Calculated properties

AlSeF7 [P3] by hybrid DFT (HSE06) → calculated band gap 7.67 eV